Formula & Space group & Case & Method & Result \\
\hline
MgRh$_2$Si & Fm$\bar{3}$m & - & MACE-MPA-0 (machine-learned potential) & atomic volume 14 A^3/atom \\
In$_3$AlN$_3$As & Pm & carbon dopant on an arsenic site (C$_{As}$), substitution level 1/4 & DFT (PBEsol) & energy of substitution 0.5 eV \\